Fm-3m GeTe(100) on P63mc BeO(10-10) was studied in r2SCAN+rVV10 with HSE06 band edges, where its valence band offset ΔE_v (positive if lower in BeO) equals 4.13 eV and its conduction band offset ΔE_c (positive if lower in BeO) equals -5.19 eV.